Computed values

crystal; space group; system; functional; remark; surface energy γ [J/m^2]
Na2CuF4; P21/c; (010) surface, 4.6 Å film; DFT-LDA; doubtful: it includes the strain energy of another functional's geometry; 0.58
Nb4CrN5; I4/m; (100) surface, 10.3 Å film; r2SCAN meta-GGA; doubtful; 1.63
ordered AlP0.5Sb0.5(110) surface; I-42d; slab thickness = 8.2 Å; r2SCAN meta-GGA; -; 0.79
TiNbCAs(11-20) surface; P-6m2; slab thickness = 4.9 Å; DFT (PBEsol); -; 2.44
Ru2PtNi intermetallic; R3m; (11-20) slab, slab thickness = 8.0 Å; SOGGA; doubtful: it includes the strain energy of another functional's geometry; 2.98
MgAg2GeTe4(100) surface; I-42m; slab thickness = 6.3 Å; WC; doubtful: it includes the strain energy of another functional's geometry; 0.26
barium silicide (BaSi); Pnma; (010) slab, slab thickness = 6.1 Å; SevenNet-0 (machine-learned potential); -; 0.37
CaZn2Bi2 intermetallic; P-3m1; (10-11) slab, slab thickness = 10.4 Å; vdW-DF3-opt1; doubtful: it includes the strain energy of another functional's geometry; 0.37
hafnium titanium nitride (Hf2TiN); Immm; (010) slab, slab thickness = 4.1 Å; PET-MAD-S 1.6 (machine-learned potential); -; 1.94
Ba9In4 intermetallic; I4/m; (101) slab, slab thickness = 10.8 Å; DFT-LDA; doubtful: it includes the strain energy of another functional's geometry; 0.61
TiZnBi intermetallic; I4/mmm; (100) slab, slab thickness = 12.5 Å; r2SCAN meta-GGA; -; 1.11
rock-salt ScSe; Fm-3m; (110) surface, 15.3 Å film; DFT (PBEsol); -; 0.92
Ag5F4Br(100) surface; I4/m; slab thickness = 11.7 Å; PET-MAD-S 1.6 (machine-learned potential); -; 0.37
chromium palladium arsenide (CrPdAs); Pnma; (010) slab, slab thickness = 5.7 Å; DFT (PBEsol); -; 1.42
Pd2Ni; I4/mmm; (001) surface, 21.8 Å film; DFT-LDA; doubtful: it includes the strain energy of another functional's geometry; 2.01
hafnium selenide (Hf2Se3); P21/m; (010) slab, slab thickness = 3.7 Å; r2SCAN meta-GGA; -; 0.60
Ta2WMo6 intermetallic; C2/m; (110) slab, slab thickness = 8.4 Å; EAM (force field); -; 2.52
Ba2LaRh intermetallic; P4/nmm; (101) slab, slab thickness = 4.0 Å; r2SCAN meta-GGA; -; 0.57
niobium gallium carbide (Nb2GaC); R-3m; (11-20) slab, slab thickness = 9.4 Å; rev-vdW-DF2; doubtful: it includes the strain energy of another functional's geometry; 2.61
CsNaHgTe2; I-4m2; (100) surface, 7.1 Å film; HSE06 hybrid DFT; -; 0.28
Ag5Cu3 intermetallic; I4mm; (100) slab, slab thickness = 7.9 Å; DFT (PBEsol); -; 1.27
tetragonal GeP(110) surface; -; slab thickness = 12.5 Å; PET-MAD-S 1.6 (machine-learned potential); -; 0.55
zirconium selenide (Zr5Se4); I4/m; (110) slab, slab thickness = 14.6 Å; r2SCAN+SOC; doubtful: it includes the strain energy of another functional's geometry; 0.56
niobium gallium carbide (Nb3Ga2C); P4132; (001) slab, slab thickness = 5.3 Å; WC; doubtful: it includes the strain energy of another functional's geometry; 2.61